Calculated properties

[r2SCAN+rVV10] monoclinic Na2PuBr2Cl4 [C2/m, #12]: Pu local moment = 3.89 μB, Br local moment = -0.03 μB
[DFT-r2SCAN] rhombohedral Cu2FeSn3S8 [R-3m, #166]: volumetric mass density = 4.72 g cm⁻³ [experiment: Cu2FeSn3S8 (rhodostannite, I41/a): density = 4.79 g/cm³]
[r2SCAN+U shifted to the HSE06 gap] tetragonal Sr3Mn2O6 [I4/mmm, #139]: calculated absorption edge offset above Eg = 0.34 eV, threshold energy for direct absorption of 10 per micrometer = 3.86 eV, α_direct at λ = 589 nm = 0.00 per μm, photovoltaic efficiency limit of a 0.5 μm film from direct optical transitions = 4.2 %
[DFT-r2SCAN] monoclinic AgPtF5 [C2/c, #15]: m*_DOS (electrons) = 6.2 m0, effective density of states for electrons at room temperature = 3.9e+20 per cm³, energy offset of the second conduction band from the first = 1.52 eV, hole mass = 5.3 m0, hole density-of-states effective mass = 7.6 m0, 300 K effective density of valence-band states NV = 5.3e+20 per cm³